Computed values

Rb6Au2H3Br (space group C2/m); r2SCAN+rVV10; hole effective mass at 10° from the c axis: 1.9 m_e; effective mass of holes in the b direction: 3.3 m_e; mh at 10° to the (100) plane normal: 5.3 m_e
Ni₃CdFr₄F₁₂ (space group R3̄m); r2SCAN+U; basal-plane hole effective mass: 33 m_e
K2C3O5N4 (space group P21/c); r2SCAN; effective mass of holes at 3° to the a-axis: 1.6 m_e; effective mass of holes in the b direction: 23 m_e; hole effective mass at 3 degrees from the direction perpendicular to the ab plane: 34 m_e
PuCuRbTe₃ (space group Cmcm); r2SCAN+rVV10; effective hole mass along the crystallographic c axis: 1.3 m_e; effective mass of holes in the a direction: 1.6 m_e
C₁₄H₁₉NO₄S (space group P2₁); r2SCAN+rVV10; effective mass of holes in the a direction: 4.0 m_e; effective mass of holes in the b direction: 16 m_e
InPSeS₃ (space group P1); r2SCAN+rVV10; hole effective mass mh* at 7° to the [101] axis: 0.64 m_e; hole effective mass mh* at 9° to the [11̄1̄] axis: 0.86 m_e; effective hole mass at 22 degrees from the direction perpendicular to the a–c plane: 1.6 m_e
Ba8AsP3Br4 (space group R-3m); r2SCAN+rVV10; basal-plane hole effective mass: 3.5 m_e; effective hole mass along the crystallographic c axis: 9.6 m_e
TaBiRa₂O₆ (space group R3̄); r2SCAN; basal-plane hole effective mass: 0.40 m_e; effective hole mass along the crystallographic c axis: 0.41 m_e
C₁₈H₁₁BF₂N₂O₂ (space group P2₁); r2SCAN+rVV10; effective mass of holes in the b direction: 1.6 m_e; effective mass of holes in the a direction: 2.5 m_e
C₁₀H₁₀Cl₂CoN₂O₂ (space group C2/c); r2SCAN+rVV10; hole effective mass at 13° from the c axis: 5.0 m_e; mh at 13° to the (100) plane normal: 27 m_e
Fe₂CoKCl₈ (space group P1); r2SCAN+U+rVV10; hole effective mass mh* at 5° to the [11̄0] axis: 5.2 m_e; hole effective mass mh* at 4° to the [110] axis: 47 m_e
Fr₂BrCl₇ (space group I4/mmm); r2SCAN+rVV10; basal-plane hole effective mass: 0.64 m_e; effective hole mass along the crystallographic c axis: 29 m_e
C₄H₄N₂NiO₁₀V₄ (space group Cmcm); r2SCAN+rVV10; effective mass of holes in the b direction: 2.7 m_e; effective hole mass along the crystallographic c axis: 4.0 m_e; effective mass of holes in the a direction: 24 m_e
C₃₈H₃₀CuN₄O₄ (space group P1̄); r2SCAN+rVV10; hole effective mass mh* at 2° to the [110] axis: 8.4 m_e
Ni₂BaRb₃F₉ (space group P3̄m1); r2SCAN+U; basal-plane hole effective mass: 48 m_e
Ba₂PoI₂ (space group P3̄m1); r2SCAN+rVV10; basal-plane hole effective mass: 1.5 m_e; effective hole mass along the crystallographic c axis: 4.7 m_e
SnW3(PO4)6 (space group P1); r2SCAN+U; effective mass of holes at 3° to the a-axis: 21 m_e; hole effective mass at 17° from the c axis: 26 m_e
MgGeIrO₆ (space group P3̄1c); r2SCAN; basal-plane hole effective mass: 2.5 m_e; effective hole mass along the crystallographic c axis: 6.1 m_e
C₁₄H₈F₁₆I₂N₂ (space group P1̄); r2SCAN+rVV10; effective mass of holes at 3° to the a-axis: 27 m_e
AlAgLi₂F₆ (space group R3); r2SCAN; basal-plane hole effective mass: 45 m_e; effective hole mass along the crystallographic c axis: 32 m_e
ScRbCl₄ (space group Pbcn); r2SCAN+rVV10; effective mass of holes in the a direction: 3.0 m_e; effective hole mass along the crystallographic c axis: 7.0 m_e
YbRaSi₄N₇ (space group P6₃mc); r2SCAN; basal-plane hole effective mass: 11 m_e; effective hole mass along the crystallographic c axis: 0.92 m_e
C₁₂H₁₂AgN₃O₅ (space group P1̄); r2SCAN+rVV10; hole effective mass at 7° from the b axis: 39 m_e
Pu₂CuTlS₄ (space group Cmcm); r2SCAN; effective mass of holes in the a direction: 1.9 m_e; effective hole mass along the crystallographic c axis: 2.4 m_e; effective mass of holes in the b direction: 24 m_e